We ran r2SCAN on r2SCAN+rVV10 geometries on reacted ClF3 (split into Cl (on Si) and 3 × F (on Si)) on bare Pnma-NiSi(010) (shortest cell edge along b) (coverage 0.89 per nm²) (remark: the thin slab distorts; the surface is metastable, as it has a lower form; other products may be lower) and found that its work function with the adsorbate is 5.48 eV.
When intact adsorbed hexafluorobutadiene on bare CoSi2(111), ending in a Si-Co-Si trilayer (coverage 0.91 per nm²) is calculated with r2SCAN on r2SCAN+rVV10 geometries (remark: at best metastable, as a reacted form is lower), the work function with the adsorbate is 5.72 eV.
We ran r2SCAN on r2SCAN+rVV10 geometries on adsorbed atomic S on O-covered Ir(111) (0.25 ML, fcc sites, 2×2) (coverage 0.98 per nm²) and found that its work function with the adsorbate is 5.60 eV.
We ran r2SCAN on r2SCAN+rVV10 geometries on reacted NEt3 (turned into C6H16N (with H from the slab, with no bond to the surface)) on Ru(0001)-(1×1)-H with H in all fcc hollows (coverage 0.99 per nm²) (remark: other products may be lower) and found that its work function with the adsorbate is 2.47 eV.
When adsorbed atomic N on bare Cu(111) surface (coverage 1.14 per nm²) is calculated with r2SCAN on r2SCAN+rVV10 geometries, the work function with the adsorbate is 5.09 eV.
When reacted TaCl5 (split into Cl3Ta (on Mo) and 2 × Cl (on Mo)) on bare Mo(110) surface (coverage 0.89 per nm²) is calculated with r2SCAN on r2SCAN+rVV10 geometries (remark: other products may be lower), the work function with the adsorbate is 4.64 eV.
When reacted PCl3 (split into P (on Al and Ru) and 3 × Cl (on Al and Ru)) on clean RuAl(110) (coverage 1.00 per nm²) is calculated with r2SCAN on r2SCAN+rVV10 geometries (remark: other products may be lower), the work function with the adsorbate is 4.91 eV.
We ran r2SCAN on r2SCAN+rVV10 geometries on intact adsorbed HfCp(NMe2)3 on bare, distorted (100) surface of cubic TaN (coverage 0.65 per nm²) (remark: the thin slab distorts; the surface is metastable, as it has a lower form; a bond of the surface opens) and found that its work function with the adsorbate is 2.89 eV.
We ran r2SCAN on r2SCAN+rVV10 geometries on the adsorbed product of the step MoCl5 → MoCl4* + Cl* on bare Rh(111) surface (coverage 1.01 per nm²) (remark: the product may have lower forms) and found that its work function with the adsorbate is 4.99 eV.
We ran r2SCAN on r2SCAN+rVV10 geometries on the adsorbed product of the step MoF6 → MoF5* + F* on bare Co(0001) surface (coverage 1.19 per nm²) (remark: the product may have lower forms) and found that its work function with the adsorbate is 6.08 eV.
When intact adsorbed HCOOH on clean TiN(100) (coverage 0.86 per nm²) is calculated with r2SCAN on r2SCAN+rVV10 geometries (remark: at best metastable, as a reacted form is lower), the work function with the adsorbate is 2.66 eV.
When intact adsorbed OH on bare Al(111) (coverage 0.91 per nm²) is calculated with r2SCAN on r2SCAN+rVV10 geometries, the work function with the adsorbate is 3.68 eV.